Computed values

## pristine Pd(111), Si atom (in SiH; bonded to H, and to 3 Pd of the surface) of reacted SiH4 (split into SiH (on Pd) and 3 × H (on Pd)), adsorption density 0.95 nm⁻²
PBEsol ΔSCF on r²SCAN+rVV10 geometries results
remark: not checked against measurements; other products may be lower
core-level Si 2p3/2 binding-energy shift (relative to Si bonded to 4 H in gaseous SiH4, after adding the adsorbate-free surface's work function): -2.11 eV

## bare, unpassivated (10-10) AlN, Si atom (in H4Si2; bonded to 2 H and Si, and to N of the surface; one of 2 alike) of reacted Si2H6 (split into H4Si2 (on N) and 2 × H (on Al)), adsorption density 1.08 nm⁻²
HSE06 ΔSCF on r²SCAN+rVV10 geometries results
remark: not checked against measurements; other products may be lower
core-level Si 2p3/2 binding-energy shift (relative to Si bonded to 3 H and Si in gaseous Si2H6): -0.36 eV

## α-cristobalite SiO2(101) with 4.9 single silanols per nm², Si atom (in C3H9ClSbSiTe; bonded to 3 C and Te) of the adsorbed product of the step O-SbCl2* + Te(SiMe3)2 → O-SbCl(Te(SiMe3))* + SiMe3Cl (earlier: SbCl3 binds at O-H and loses Cl as HCl), coverage 0.61 per nm²
PBEsol ΔSCF on r²SCAN+rVV10 geometries results
remark: not checked against measurements; the product may have lower forms; less sure, as electrons probably drifted into a level that the hole pulls down
core-level Si 2p3/2 binding-energy shift (relative to Si bonded to 3 C and Te in gaseous Te(SiMe3)2): -0.09 eV

## bare, unpassivated (111) Cu2O, Si atom (in H8NSi3; bonded to 2 H and N, and to O of the surface) of reacted trisilylamine (split into H8NSi3 (on Cu and O) and H (on Cu)), adsorption density 0.81 nm⁻²
r²SCAN ΔSCF on r²SCAN+rVV10 geometries results
remark: not checked against measurements; another termination may be more stable; the surface is metastable, as it has a lower form; other products may be lower
core-level Si 2p3/2 binding-energy shift (relative to Si bonded to 3 H and N in gaseous SiH3(NSi2H6)): -0.43 eV
initial-state part of the Si 2p3/2 shift (relative to Si bonded to 3 H and N in gaseous SiH3(NSi2H6)): 1.09 eV
final-state (screening) part of the Si 2p3/2 shift (relative to Si bonded to 3 H and N in gaseous SiH3(NSi2H6)): -1.52 eV